First-principles data

With r2SCAN, we obtain for La3SiO2N3 (Fmm2) a K/G of 1.94, a compressional wave velocity of 6.01 km/s, a transverse speed of sound of 3.32 km/s, a mean sound velocity v_m of 3.70 km/s, a Debye temp. of 453 K and an amorphous limit of the lattice thermal conductivity of 1.2 W/(m K). Calculations on Ag2SbY5 (I4/mcm) with r2SCAN yield a number of electrons in occupied 4d states per Y atom of 2.1, an yttrium 4d band centre (filled states only, Fermi level at zero) of -1.52 eV, a number of electrons in occupied 4d states per Ag atom of 9.7, a silver 4d band centre (filled states only, Fermi level at zero) of -5.32 eV, a number of electrons in occupied 5s states per Sb atom of 1.5 and an antimony 5s band centre (filled states only, Fermi level at zero) of -9.80 eV.